compound, symmetry, functional, N(E) within ~0.2 eV of EF [states/eV per atom]
Sc3NbN4, Cmmm, r²SCAN+SOC, 0.235